First-principles data

When K₂AgSb (space group Cmcm) is calculated with MACE-MPA-0 (machine-learned potential), the energy of formation is -0.42 eV per atom.

We ran LAK on Nb2VAu2 (space group I4/mmm) and found that its energy of formation is -0.11 eV per atom.

We ran PBEsol+D3(BJ) on As₄Se₄Br₃Cl (space group Cm) (remark: doubtful: it includes the strain energy of another functional's geometry) and found that its energy of formation is -0.41 eV per atom.

We ran AM05 on Al₅P₃Sb₂ (space group R3m) (remark: doubtful: it includes the strain energy of another functional's geometry) and found that its energy of formation is -0.28 eV per atom.